First-principles data

We ran DFT-r2SCAN on AlHf4Si4 (010) (C2/m, monoclinic) (AlHf4Si4-terminated, with AlHf4Si4 beneath) and found that its specific surface energy is 2.1 J/m^2.

We ran DD-RSH-CAM on the magnesium interstitial in B-tantalum pentoxide (remark: further charges may be stable) and found that its emission linewidth at room temperature for hole capture by the +1 charge state is 0.65 eV.